r2SCAN gives MgPb2S2Se [No. 139] a ΔE_f of -0.92 eV per atom.
optB88-vdW predicts that NbCu3 [Pm-3m] has a density of states N(E) averaged over approximately E_F ± 0.2 eV of 1.748 states/eV per atom and an average Fermi velocity of 1.975 10⁵ m/s.